{"formula": "alpha-Ta5Si3", "sg": "I4/mcm", "case": "(100) surface", "xc": "r2SCAN+rVV10", "surface energy per unit area [J/m2]": 3.12}
{"formula": "SnLi2Na4O5 (301) surface", "sg": "I4mm", "xc": "r2SCAN+rVV10", "surface energy per unit area [J/m2]": 1.09}
{"formula": "Ga2Zr2CsTe2 (001) surface", "sg": "I4/mmm", "case": "alternate slab termination", "xc": "r2SCAN+rVV10", "surface energy per unit area [J/m2]": 0.77}
{"formula": "CsCl-type PdLi (100) surface", "xc": "r2SCAN+rVV10", "surface energy per unit area [J/m2]": 1.42}
{"formula": "TaB (tantalum monoboride)", "sg": "Cmcm", "case": "(001) slab", "xc": "DFT-PBE", "surface energy per unit area [J/m2]": 3.45}
{"formula": "La2P (110) surface", "sg": "Fm-3m", "xc": "r2SCAN+rVV10", "surface energy per unit area [J/m2]": 1.05}
{"formula": "PdO2 (palladium(IV) oxide)", "sg": "Pnnm", "case": "(010) slab", "xc": "DFT-r2SCAN", "surface energy per unit area [J/m2]": 1.60}
{"formula": "AcThB2C2", "sg": "P-1", "case": "(021) surface", "xc": "DFT-r2SCAN", "surface energy per unit area [J/m2]": 0.86}